Simulation summary

Compound & Case & Method & Remark & Result \\
\hline
Y-O hydrolysis step in acidic wet etching of Y₂O₃ (modeled by the YCl₂(H₂O)-OY(OH)₂(H₂O) cluster) with aqueous H₃O⁺ & hydrolysis in 1 M etchant with 3 extra explicit solvent waters & ωB97M-V/SMD//B3LYP-D4 & this method missed its lab check; includes the metal's uptake of water; the metal may hold too few waters; forms with a further bridge, which can be much lower, were left out & Gibbs energy of the reactant complex relative to the separated reactants (25 °C) -163.9 kJ/mol; Gibbs energy of the transition state relative to the separated reactants (Y-O breaks, 25 °C) -104.7 kJ/mol; Gibbs energy of the product complex relative to the separated reactants (25 °C) -108.8 kJ/mol \\
aqueous oxidation of the Si-Si bond of SiH3-SiH3 (a cluster model of silicon) by H2O2 with F⁻ & stepwise oxidation mechanism, with 3 additional explicit waters, etchant as a preformed complex at 1 M & ωB97M-V/C-PCM//B3LYP-D4 & this method missed its lab check & Gibbs energy of the reactant complex relative to the separated reactants (25 °C) 28.0 kJ/mol; Gibbs energy of the first transition state relative to the separated reactants (Si-O forms and 2 H transfers, 25 °C) 71.1 kJ/mol; Gibbs energy of the intermediate relative to the separated reactants (adduct, 25 °C) 68.6 kJ/mol; Gibbs energy of the second transition state relative to the separated reactants (Si-O forms, Si-Si breaks, O-O breaks and H transfer, 25 °C) 96.8 kJ/mol; Gibbs energy of the product complex relative to the separated reactants (25 °C) -491.4 kJ/mol \\
hydrolysis of the Si–H bond of SiH₃-H in water & direct mechanism in pure water, no adduct, 3 extra explicit H2O & LC-ωPBE-D3(BJ)/SMD//B3LYP-D4 & this method missed its lab check & Gibbs energy of the reactant complex relative to the separated reactants (25 °C) 16.5 kJ/mol; Gibbs energy of the transition state relative to the separated reactants (Si-O forms, Si-H breaks and 4 H transfers, 25 °C) 126.4 kJ/mol; Gibbs energy of the product complex relative to the separated reactants (25 °C) -37.9 kJ/mol \\
aqueous cleavage of the Si-O bond of Si(OH)2-O in the ring Si(OH)2O(SiH2O) (a cluster model of strained SiO2) by HF with H3O⁺ & associative route in 1 M pre-associated etchant with 3 extra explicit solvent waters & DLPNO-CCSD(T)/CBS//B3LYP-D4 plus ωB97M-V/SMD solvation & this method missed its lab check & Gibbs energy of the reactant complex relative to the separated reactants (25 °C) 29.0 kJ/mol; Gibbs energy of the first transition state relative to the separated reactants (Si-F forms and 2 H transfers, 25 °C) 42.4 kJ/mol; Gibbs energy of the intermediate relative to the separated reactants (adduct, 25 °C) -10.4 kJ/mol; Gibbs energy of the product complex relative to the separated reactants (25 °C) -103.0 kJ/mol \\
the aqueous cleavage of the Si-O bond of Si(OH)3-OSi(OH)3 (a cluster model of SiO2) by acid hydrolysis with H3O⁺ & 3 further explicit waters, etchant at 1 mol/L, associative path & PBE0-D3(BJ)/SMD//B3LYP-D4 & this method missed its lab check; probably too high, as the hydronium must stay beside the bond & Gibbs energy of the reactant complex relative to the separated reactants (25 °C) 13.7 kJ/mol; Gibbs energy of the first transition state relative to the separated reactants (Si-O forms and H transfer, 25 °C) 89.9 kJ/mol; Gibbs energy of the intermediate relative to the separated reactants (adduct, 25 °C) 83.4 kJ/mol; Gibbs energy of the second transition state relative to the separated reactants (Si-O breaks and H transfer, 25 °C) 85.4 kJ/mol; Gibbs energy of the product complex relative to the separated reactants (25 °C) 39.4 kJ/mol \\
oxidation of the Ge–H bond in the germanium cluster model GeH(GeH₃)₂-H by HO₂⁻ in water & no further explicit waters, etchant at 1 mol/L, one-step oxidation & LC-ωPBE-D3(BJ)/SMD//B3LYP-D4 & this method missed its lab check; with so few waters the separated reactants lie too high, so the etchant seems too reactive & Gibbs energy of the reactant complex relative to the separated reactants (25 °C) 25.3 kJ/mol; Gibbs energy of the transition state relative to the separated reactants (Ge-O forms, H-O forms, Ge-H breaks and O-O breaks, 25 °C) 135.2 kJ/mol; Gibbs energy of the product complex relative to the separated reactants (25 °C) -338.9 kJ/mol \\
Ti–O bond-breaking reaction of Ti(OH)₃-OTi(OH)₃ (TiO₂ cluster model) in water with NH₂OH as the O-nucleophile & with 3 extra water molecules treated explicitly, 1 mol L⁻¹ etchant, direct pathway involving no adduct & r²SCAN-D4/SMD//B3LYP-D4 & this method missed its lab check; includes the metal's uptake of water; the metal may hold too few waters; forms with a further bridge, which can be much lower, were left out & Gibbs energy of the reactant complex relative to the separated reactants (25 °C) -10.8 kJ/mol; Gibbs energy of the product complex relative to the separated reactants (25 °C) 26.3 kJ/mol \\
Ge-H bond oxidation by H₂O₂ in water (SiGe cluster model Ge(SiH₃)(OH)₂-H) & one-step oxidation, [etchant] = 1 M, 3 extra explicit H2O & PBE0-D3(BJ)/SMD//B3LYP-D4 & this method missed its lab check & Gibbs energy of the reactant complex relative to the separated reactants (25 °C) 14.0 kJ/mol; Gibbs energy of the transition state relative to the separated reactants (Ge-O forms, H-O forms, Ge-H breaks, O-O breaks and 4 H transfers, 25 °C) 124.4 kJ/mol; Gibbs energy of the product complex relative to the separated reactants (25 °C) -364.9 kJ/mol \\
aqueous cleavage of the Si-B bond of SiH2(OH)-BH3⁻ (a cluster model of boron-doped silicon) by HF & with 3 extra water molecules treated explicitly, 1 mol L⁻¹ etchant, direct pathway involving no adduct & PBE0-D3(BJ)/SMD//B3LYP-D4 & this method missed its lab check & Gibbs energy of the reactant complex relative to the separated reactants (25 °C) 15.0 kJ/mol; Gibbs energy of the first transition state relative to the separated reactants (H transfer, 25 °C) 73.2 kJ/mol; Gibbs energy of the intermediate relative to the separated reactants (with the bond whole, 25 °C) 23.6 kJ/mol; Gibbs energy of the product complex relative to the separated reactants (25 °C) -76.4 kJ/mol \\
the aqueous cleavage of the Si-O bond of Si(OH)2F-OSiH3 (a cluster model of SiO2) by HCl & 3 further explicit waters, etchant at 1 mol/L, its parts already together, direct path with no adduct & PBE0-D3(BJ)/SMD//B3LYP-D4 & this method missed its lab check & Gibbs energy of the reactant complex relative to the separated reactants (25 °C) 7.5 kJ/mol; Gibbs energy of the transition state relative to the separated reactants (Si-Cl forms, Si-O breaks and 2 H transfers, 25 °C) 91.3 kJ/mol; Gibbs energy of the product complex relative to the separated reactants (25 °C) 55.9 kJ/mol \\
aqueous cleavage of the Si-O bond of Si(OH)F2-OH by OH⁻ & associative pathway, 3 additional explicit waters, etchant concentration 1 mol/L & PBE0-D3(BJ)/SMD//B3LYP-D4 & this method missed its lab check & Gibbs energy of the reactant complex relative to the separated reactants (25 °C) -38.0 kJ/mol; Gibbs energy of the first transition state relative to the separated reactants (Si-O forms and H transfer, 25 °C) 19.5 kJ/mol; Gibbs energy of the intermediate relative to the separated reactants (adduct, 25 °C) -48.3 kJ/mol; Gibbs energy of the second transition state relative to the separated reactants (Si-O breaks and 2 H transfers, 25 °C) 17.5 kJ/mol; Gibbs energy of the product complex relative to the separated reactants (25 °C) -48.4 kJ/mol \\
the aqueous cleavage of the Si-O bond of Si(OSiH3)(OH)2-OH (a cluster model of SiO2) by HF & 3 further explicit waters, etchant at 1 mol/L, associative path & LC-ωPBE-D3(BJ)/SMD//B3LYP-D4 & this method missed its lab check & Gibbs energy of the reactant complex relative to the separated reactants (25 °C) 17.6 kJ/mol; Gibbs energy of the first transition state relative to the separated reactants (Si-F forms and 2 H transfers, 25 °C) 56.9 kJ/mol; Gibbs energy of the first intermediate relative to the separated reactants (adduct, 25 °C) 44.7 kJ/mol; Gibbs energy of the second transition state relative to the separated reactants (H transfer, 25 °C) 47.7 kJ/mol; Gibbs energy of the second intermediate relative to the separated reactants (adduct, 25 °C) 20.1 kJ/mol; Gibbs energy of the third intermediate relative to the separated reactants (adduct, 25 °C) 22.0 kJ/mol \\
Si(NH₂)₃-NHSiF₃ + H₃PO₄ reaction in water (Si–N bond breaking, silicon nitride cluster model) & associative pathway, 3 additional explicit waters, etchant concentration 1 mol/L & ωB97M-V/C-PCM//B3LYP-D4 & this method missed its lab check & Gibbs energy of the reactant complex relative to the separated reactants (25 °C) 1.8 kJ/mol; Gibbs energy of the first transition state relative to the separated reactants (Si-O forms, 25 °C) 34.5 kJ/mol; Gibbs energy of the first intermediate relative to the separated reactants (adduct, 25 °C) 34.6 kJ/mol; Gibbs energy of the second transition state relative to the separated reactants (3 H transfers, 25 °C) 36.3 kJ/mol; Gibbs energy of the second intermediate relative to the separated reactants (adduct, 25 °C) -34.6 kJ/mol; Gibbs energy of the third transition state relative to the separated reactants (H transfer, 25 °C) 43.7 kJ/mol \\
aqueous cleavage of the Si-N bond of Si(OSi(OH)3)(OH)2-NHSiH3 (a cluster model of nitride with silica on it) by water & in neat water with 3 additional explicit waters, associative route & LC-ωPBE-D3(BJ)/SMD//B3LYP-D4 & this method missed its lab check & Gibbs energy of the reactant complex relative to the separated reactants (25 °C) 5.5 kJ/mol; Gibbs energy of the first transition state relative to the separated reactants (Si-O forms, 25 °C) 76.6 kJ/mol; Gibbs energy of the first intermediate relative to the separated reactants (adduct, 25 °C) 65.6 kJ/mol; Gibbs energy of the second intermediate relative to the separated reactants (adduct, 25 °C) 19.9 kJ/mol; Gibbs energy of the third transition state relative to the separated reactants (Si-N breaks, 25 °C) 26.1 kJ/mol; Gibbs energy of the product complex relative to the separated reactants (25 °C) -22.4 kJ/mol \\
aq. H₂O₂ oxidation of GeH(GeH₃)(SiH₃)-SiH₃ (Ge-Si bond, SiGe cluster model) & stepwise oxidative pathway, 1 M etchant, 3 added explicit waters & r²SCAN-D4/SMD//B3LYP-D4 & this method missed its lab check & Gibbs energy of the reactant complex relative to the separated reactants (25 °C) 29.0 kJ/mol; Gibbs energy of the intermediate relative to the separated reactants (with the bond broken and nothing in its place, 25 °C) 89.3 kJ/mol; Gibbs energy of the second transition state relative to the separated reactants (Ge-O forms and O-O breaks, 25 °C) 95.2 kJ/mol; Gibbs energy of the product complex relative to the separated reactants (25 °C) -380.7 kJ/mol \\
aqueous Ge(OH)F₂-OGe(OH)₃ + H₂O₂ reaction (Ge–O cleaved, etchant O–O bond preserved, GeO₂ cluster model) & associative pathway, 3 additional explicit waters, etchant concentration 1 mol/L & LC-ωPBE-D3(BJ)/SMD//B3LYP-D4 & this method missed its lab check & Gibbs energy of the reactant complex relative to the separated reactants (25 °C) 14.7 kJ/mol; Gibbs energy of the first transition state relative to the separated reactants (Ge-O forms, 25 °C) 26.5 kJ/mol; Gibbs energy of the first intermediate relative to the separated reactants (adduct, 25 °C) 1.5 kJ/mol; Gibbs energy of the second transition state relative to the separated reactants (Ge-O forms, 25 °C) 30.1 kJ/mol; Gibbs energy of the second intermediate relative to the separated reactants (adduct, 25 °C) 17.8 kJ/mol; Gibbs energy of the third transition state relative to the separated reactants (H transfer, 25 °C) 23.7 kJ/mol \\
the aqueous cleavage of the Si-C bond of Si(OH)3-CH2NH2 (a cluster model of a low-k film, as made or after a plasma) by F⁻ & 3 further explicit waters, etchant at 1 mol/L, associative path & PBE0-D3(BJ)/SMD//B3LYP-D4 & this method missed its lab check & Gibbs energy of the reactant complex relative to the separated reactants (25 °C) 6.6 kJ/mol; Gibbs energy of the first transition state relative to the separated reactants (Si-F forms, 25 °C) 68.6 kJ/mol; Gibbs energy of the intermediate relative to the separated reactants (adduct, 25 °C) 51.7 kJ/mol; Gibbs energy of the second transition state relative to the separated reactants (Si-C breaks and H transfer, 25 °C) 112.1 kJ/mol; Gibbs energy of the product complex relative to the separated reactants (25 °C) -83.9 kJ/mol \\
Ge-Si bond breaking by F⁻(aq) in SiGe modeled as a Ge(SiH₃)₂(OH)-SiH₃ cluster & associative pathway, 3 additional explicit waters, etchant concentration 1 mol/L & r²SCAN-D4/SMD//B3LYP-D4 & this method missed its lab check & Gibbs energy of the reactant complex relative to the separated reactants (25 °C) 17.5 kJ/mol; Gibbs energy of the first intermediate relative to the separated reactants (adduct, 25 °C) 36.4 kJ/mol; Gibbs energy of the second transition state relative to the separated reactants (Ge-Si breaks, 25 °C) 140.8 kJ/mol; Gibbs energy of the second intermediate relative to the separated reactants (with the bond broken and a new group on the center, 25 °C) 129.9 kJ/mol; Gibbs energy of the third transition state relative to the separated reactants (H transfer, 25 °C) 127.1 kJ/mol; Gibbs energy of the product complex relative to the separated reactants (25 °C) 33.9 kJ/mol \\
the aqueous cleavage of the Si-O bond of Si(OH)F2-OSi(OH)3 (a cluster model of SiO2) by acid hydrolysis with H3O⁺ & 3 further explicit waters, etchant at 1 mol/L, associative path & LC-ωPBE-D3(BJ)/SMD//B3LYP-D4 & this method missed its lab check; probably too high, as the hydronium must stay beside the bond & Gibbs energy of the reactant complex relative to the separated reactants (25 °C) 26.3 kJ/mol; Gibbs energy of the first transition state relative to the separated reactants (Si-O forms, 25 °C) 59.5 kJ/mol; Gibbs energy of the first intermediate relative to the separated reactants (adduct, 25 °C) 49.2 kJ/mol; Gibbs energy of the second transition state relative to the separated reactants (H transfer, 25 °C) 72.6 kJ/mol; Gibbs energy of the second intermediate relative to the separated reactants (adduct, 25 °C) 69.8 kJ/mol; Gibbs energy of the third transition state relative to the separated reactants (H transfer, 25 °C) 72.5 kJ/mol \\
the aqueous cleavage of the Si-O bond of Si(OH)2F-OSiH3 (a cluster model of SiO2) by HF with acetic acid & 3 further explicit waters, etchant at 1 mol/L, its parts already together, associative path & LC-ωPBE-D3(BJ)/SMD//B3LYP-D4 & this method missed its lab check & Gibbs energy of the reactant complex relative to the separated reactants (25 °C) 20.2 kJ/mol; Gibbs energy of the first transition state relative to the separated reactants (Si-F forms, 25 °C) 45.6 kJ/mol; Gibbs energy of the first intermediate relative to the separated reactants (adduct, 25 °C) 16.1 kJ/mol; Gibbs energy of the second transition state relative to the separated reactants (H transfer, 25 °C) 29.0 kJ/mol; Gibbs energy of the second intermediate relative to the separated reactants (adduct, 25 °C) 30.6 kJ/mol; Gibbs energy of the third transition state relative to the separated reactants (Si-O breaks, 25 °C) 36.4 kJ/mol \\
the aqueous cleavage of the Si-Si bond of SiH2(OH)-Si(SiH3)2GeH3 (a cluster model of SiGe) by OH⁻ & 3 further explicit waters, etchant at 1 mol/L, associative path & LC-ωPBE-D3(BJ)/SMD//B3LYP-D4 & this method missed its lab check & Gibbs energy of the reactant complex relative to the separated reactants (25 °C) -9.3 kJ/mol; Gibbs energy of the first transition state relative to the separated reactants (Si-O forms, 25 °C) 49.3 kJ/mol; Gibbs energy of the first intermediate relative to the separated reactants (adduct, 25 °C) 16.4 kJ/mol; Gibbs energy of the second transition state relative to the separated reactants (Si-Si breaks, 25 °C) 21.7 kJ/mol; Gibbs energy of the second intermediate relative to the separated reactants (with the bond broken and a new group on the center, 25 °C) -16.1 kJ/mol; Gibbs energy of the third transition state relative to the separated reactants (H transfer, 25 °C) -1.0 kJ/mol \\
ring opening of Si(OH)₂O(SiH₂O), a cluster model of strained SiO₂, by HF₂⁻ in aqueous solution at the Si–O bond of Si(OH)₂-O & associative pathway, 3 additional explicit waters, etchant concentration 1 mol/L & PBE0-D3(BJ)/SMD//B3LYP-D4 & this method missed its lab check & Gibbs energy of the reactant complex relative to the separated reactants (25 °C) 3.9 kJ/mol; Gibbs energy of the first transition state relative to the separated reactants (Si-F forms and H transfer, 25 °C) 21.7 kJ/mol; Gibbs energy of the intermediate relative to the separated reactants (adduct, 25 °C) -30.7 kJ/mol; Gibbs energy of the second transition state relative to the separated reactants (Si-O breaks and H transfer, 25 °C) -29.4 kJ/mol; Gibbs energy of the product complex relative to the separated reactants (25 °C) -101.8 kJ/mol \\
oxidation of the Ge–H bond in the germanium cluster model GeH(GeH₃)(OH)-H by HO₂⁻ in water & stepwise oxidative pathway, 1 M etchant, 3 added explicit waters & r²SCAN-D4/SMD//B3LYP-D4 & this method missed its lab check & Gibbs energy of the reactant complex relative to the separated reactants (25 °C) 9.1 kJ/mol; Gibbs energy of the intermediate relative to the separated reactants (adduct, 25 °C) 11.9 kJ/mol; Gibbs energy of the second transition state relative to the separated reactants (H-O forms, Ge-H breaks and O-O breaks, 25 °C) 67.9 kJ/mol; Gibbs energy of the product complex relative to the separated reactants (25 °C) -361.8 kJ/mol \\
Si-Si bond cleavage in Si(OH)₃-SiH₂OH (a cluster model of silicon) by OH⁻ in aqueous solution & associative pathway, 3 additional explicit waters, etchant concentration 1 mol/L & ωB97M-V/C-PCM//B3LYP-D4 & this method missed its lab check & Gibbs energy of the reactant complex relative to the separated reactants (25 °C) -21.6 kJ/mol; Gibbs energy of the first transition state relative to the separated reactants (Si-O forms, 25 °C) 20.9 kJ/mol; Gibbs energy of the first intermediate relative to the separated reactants (adduct, 25 °C) 1.4 kJ/mol; Gibbs energy of the second transition state relative to the separated reactants (Si-Si breaks, 25 °C) 15.1 kJ/mol; Gibbs energy of the second intermediate relative to the separated reactants (with the bond broken and a new group on the center, 25 °C) -27.4 kJ/mol; Gibbs energy of the third transition state relative to the separated reactants (H transfer, 25 °C) -22.8 kJ/mol \\
the aqueous cleavage of the Sn-O bond of Sn(OH)3-OZn(OH)(H2O)2 (a cluster model of an oxide of In, Ga, Zn or Sn, such as IGZO or ITO) by HF2⁻ & 3 further explicit waters, etchant at 1 mol/L, a path on which the metal first binds the new group & PBE0-D3(BJ)/SMD//B3LYP-D4 & this method missed its lab check; includes the metal's uptake of water; the metal may hold too few waters; forms with a further bridge, which can be much lower, were left out & Gibbs energy of the reactant complex relative to the separated reactants (25 °C) -76.1 kJ/mol; Gibbs energy of the first transition state relative to the separated reactants (Sn-F forms, 25 °C) -59.4 kJ/mol; Gibbs energy of the first intermediate relative to the separated reactants (with the bond whole and a new group other than water on the metal, 25 °C) -109.4 kJ/mol; Gibbs energy of the second intermediate relative to the separated reactants (with the bond whole and a new group other than water on the metal, 25 °C) -71.9 kJ/mol; Gibbs energy of the third transition state relative to the separated reactants (Sn-O breaks, 25 °C) -66.1 kJ/mol; Gibbs energy of the product complex relative to the separated reactants (25 °C) -108.1 kJ/mol \\
reaction of OH⁻(aq) with the low-k SiOCH model cluster Si(CH₃)₃-CH₃ that cleaves the Si–C bond & with 3 extra water molecules treated explicitly, 1 mol L⁻¹ etchant, direct pathway involving no adduct & LC-ωPBE-D3(BJ)/SMD//B3LYP-D4 & this method missed its lab check & Gibbs energy of the reactant complex relative to the separated reactants (25 °C) 29.6 kJ/mol; Gibbs energy of the transition state relative to the separated reactants (Si-O forms, Si-C breaks and 2 H transfers, 25 °C) 191.2 kJ/mol; Gibbs energy of the product complex relative to the separated reactants (25 °C) -73.4 kJ/mol \\
aqueous cleavage of the Al-O bond of [Al(OH)3-OSi(OH)3]⁻ (a cluster model of a silicate of Al) by water & +3 explicit H2O, pure H2O, hydrolysis & ωB97M-V/C-PCM//B3LYP-D4 & this method missed its lab check; includes the metal's uptake of water; the metal may hold too few waters; forms with a further bridge, which can be much lower, were left out & Gibbs energy of the reactant complex relative to the separated reactants (25 °C) -6.9 kJ/mol; Gibbs energy of the transition state relative to the separated reactants (Al-O breaks and 2 H transfers, 25 °C) 63.1 kJ/mol; Gibbs energy of the product complex relative to the separated reactants (25 °C) 12.2 kJ/mol \\
hydrolysis of the Si–N bond in the SiCN cluster model Si(OH)₃-NHCH₃ by H2O in aqueous solution & in neat water with 3 additional explicit waters, associative route & ωB97M-V/C-PCM//B3LYP-D4 & this method missed its lab check & Gibbs energy of the reactant complex relative to the separated reactants (25 °C) 13.2 kJ/mol; Gibbs energy of the first intermediate relative to the separated reactants (adduct, 25 °C) 52.3 kJ/mol; Gibbs energy of the second intermediate relative to the separated reactants (adduct, 25 °C) -10.8 kJ/mol; Gibbs energy of the third transition state relative to the separated reactants (Si-N breaks, 25 °C) 0.2 kJ/mol; Gibbs energy of the product complex relative to the separated reactants (25 °C) -31.6 kJ/mol \\
HF attack on a SiF₃-OSi(OH)F₂ cluster representing SiO₂ with Si–O bond rupture in aqueous medium & associative pathway, 3 additional explicit waters, etchant concentration 1 mol/L & LC-ωPBE-D3(BJ)/SMD//B3LYP-D4 & this method missed its lab check & Gibbs energy of the reactant complex relative to the separated reactants (25 °C) 20.6 kJ/mol; Gibbs energy of the first transition state relative to the separated reactants (Si-F forms and H transfer, 25 °C) 25.4 kJ/mol; Gibbs energy of the first intermediate relative to the separated reactants (adduct, 25 °C) -10.9 kJ/mol; Gibbs energy of the second transition state relative to the separated reactants (Si-O forms, 25 °C) 10.9 kJ/mol; Gibbs energy of the second intermediate relative to the separated reactants (adduct, 25 °C) 6.4 kJ/mol; Gibbs energy of the third intermediate relative to the separated reactants (adduct, 25 °C) -5.7 kJ/mol \\
Si–N bond cleavage by OH⁻ at Si(OH)₂-NH in the Si(OH)₂NH(SiH₂NH) ring (silicon nitride cluster model) in aqueous solution & associative pathway, 3 additional explicit waters, etchant concentration 1 mol/L & PBE0-D3(BJ)/SMD//B3LYP-D4 & this method missed its lab check & Gibbs energy of the reactant complex relative to the separated reactants (25 °C) -4.4 kJ/mol; Gibbs energy of the first transition state relative to the separated reactants (Si-O forms, 25 °C) 42.4 kJ/mol; Gibbs energy of the intermediate relative to the separated reactants (adduct, 25 °C) -1.7 kJ/mol; Gibbs energy of the product complex relative to the separated reactants (25 °C) -104.8 kJ/mol \\
aqueous cleavage of the Sn-O bond of Sn(CH3)(OH)2-OSn(OH)2CH3 (a cluster model of a tin-oxo resist) by F⁻ & 3 additional explicit water molecules, 1 M etchant, pathway in which the metal first binds the incoming group & ωB97M-V/SMD//B3LYP-D4 & this method missed its lab check; includes the metal's uptake of water; the metal may hold too few waters; forms with a further bridge, which can be much lower, were left out & Gibbs energy of the reactant complex relative to the separated reactants (25 °C) 18.4 kJ/mol; Gibbs energy of the intermediate relative to the separated reactants (with the bond whole and a new group other than water on the metal, 25 °C) -32.0 kJ/mol; Gibbs energy of the second transition state relative to the separated reactants (Sn-O breaks, 25 °C) 4.5 kJ/mol; Gibbs energy of the product complex relative to the separated reactants (25 °C) -0.4 kJ/mol \\
the aqueous cleavage of the Ti-N bond of Ti(OOH)(OH)2-NHTi(OH)3 (a cluster model of titanium nitride in peroxide) by OH⁻ & 3 further explicit waters, etchant at 1 mol/L, hydrolysis & ωB97M-V/C-PCM//B3LYP-D4 & this method missed its lab check; includes the metal's uptake of water; the metal may hold too few waters; forms with a further bridge, which can be much lower, were left out & Gibbs energy of the reactant complex relative to the separated reactants (25 °C) -40.4 kJ/mol; Gibbs energy of the transition state relative to the separated reactants (Ti-N breaks, 25 °C) -39.3 kJ/mol; Gibbs energy of the product complex relative to the separated reactants (25 °C) -145.9 kJ/mol \\